r²SCAN+rVV10 run on non-crystalline arsenic-sulfur (15 at.% As and 85 at.% S) (remark: a learned potential made the glass) finished: dens. = 2.349 g/cm³, Young's modulus E = 9.89 GPa, mean coordination = 2.14, mean nearest-neighbour bond distance = 2.149 angstrom, formation energy per atom (E_form) = 0.0409 eV per atom
r²SCAN+rVV10 run on amorphous Si73Al17Ge10 oxide (remark: a learned potential made the glass) finished: dens. = 2.430 g/cm³, Young's modulus E = 67.2 GPa, average cation coordination = 4.01, mean nearest-neighbour bond distance = 1.653 angstrom, formation energy per atom (E_form) = -2.86 eV per atom
r²SCAN+rVV10 run on amorphous Al0.81Hf0.19O1.346N0.166 (remark: a learned potential made the glass) finished: dens. = 4.702 g/cm³, Young's modulus E = 172 GPa, average cation coordination = 4.78, mean nearest-neighbour bond distance = 1.888 angstrom, formation energy per atom (E_form) = -3.09 eV per atom
r²SCAN+rVV10 run on non-crystalline arsenic-tellurium (42 at.% As and 58 at.% Te) (remark: a learned potential made the glass) finished: dens. = 5.409 g/cm³, Young's modulus E = 19.6 GPa, mean coordination = 2.51, formation energy per atom (E_form) = 0.118 eV per atom
r²SCAN+rVV10 run on non-crystalline Si13.7Ge9B5.3P5.3O66.7 (remark: a learned potential made the glass) finished: dens. = 2.708 g/cm³, Young's modulus E = 57.3 GPa, average cation coordination = 3.94, mean nearest-neighbour bond distance = 1.614 angstrom, formation energy per atom (E_form) = -2.44 eV per atom
r²SCAN+rVV10 run on amorphous Si50Al33Sr17 oxide (remark: a learned potential made the glass) finished: dens. = 2.840 g/cm³, Young's modulus E = 75.2 GPa, average cation coordination = 4.51, mean nearest-neighbour bond distance = 1.919 angstrom, formation energy per atom (E_form) = -3.13 eV per atom
r²SCAN+rVV10 run on amorphous Ta48W26Ge17Ti9 oxide (remark: a learned potential made the glass) finished: dens. = 6.006 g/cm³, Young's modulus E = 59.4 GPa, average cation coordination = 5.20, mean nearest-neighbour bond distance = 1.899 angstrom, formation energy per atom (E_form) = -2.59 eV per atom
r²SCAN+rVV10 run on non-crystalline Hf28.5Al3.8La2.1O65.7 (remark: a learned potential made the glass) finished: dens. = 8.737 g/cm³, Young's modulus E = 138 GPa, average cation coordination = 6.30, mean nearest-neighbour bond distance = 2.111 angstrom, formation energy per atom (E_form) = -3.69 eV per atom